With r2SCAN meta-GGA, we obtain for O-vacancy defect near the interface of an amorphous SiO<sub>2</sub> film on amorphous InGaZnO<sub>4</sub> (5.9 Å into the amorphous SiO2 from interface 2, total charge 0, reaction: Si-Si + H2O → Si-OH + H-Si) (remark: one path at one site in one model; not checked against measurements) an activation energy of the forward reaction of 1.87 eV, a back-reaction barrier, E<sub>b</sub>,rev of 1.85 eV and a reaction energy ΔE<sub>r</sub> (E<sub>FS</sub> − E<sub>IS</sub>) of 0.02 eV.

Calculations on a near-interface Si dangling bond backed by three N, Si<sub>3</sub>N<sub>4</sub> on the polar faces of GaN (5.1 Å into the amorphous Si3N4 from interface 2, the N face, (000-1), of GaN against Si3N4, total charge 0, reaction: Si• + HF → Si-F + H) with HSE06 hybrid DFT (remark: one path at one site in one model; the start was held apart, and is no minimum; a higher saddle may be missing; more than one step, with one saddle converged; the path dips below its start; not checked against measurements) yield an activation energy of the forward reaction of 0.38 eV.